First-principles data

Fe3Ni (space group P2/m), Co substituting for Fe (8-fold site), 8.33% Co
functional: r2SCAN+rVV10
density of states within about 0.4 eV of the Fermi level: 0.659 states/eV per atom
spin polarisation near the Fermi level: -58.49 %
net spin moment of the cell: 35.53 μB
largest spin moment on one atom: 2.908 μB

PbSr3Te4(110) slab (space group P4/mmm), d_slab = 9.8 Å
functional: hybrid DFT (HSE06)
mean distance to the nearest neighbour: 3.262 Å
distance between the film's outermost nuclei: 6.785 Å
shortest distance between two atoms: 3.110 Å

NbTa3Ti4C8 (space group C2/m)
functional: hybrid DFT (HSE06)
bulk modulus: 310 GPa

Ni5Rh4 (space group I4/mmm)
functional: SevenNet-0 (machine-learned potential)
lowest optical phonon at the zone centre (negative if imaginary): 108.8 cm⁻¹